Task: estimate the DFT (PBE) result for monoclinic ZrO2 in P21/c.
Answer: average distance from Zr to its 7 nearest neighbors 2.174 Å

Task: estimate the DFT (PBEsol) result for PtLiAgH2 in C2/c (remark: doubtful).
Answer: average Li nearest-neighbor distance 2.105 Å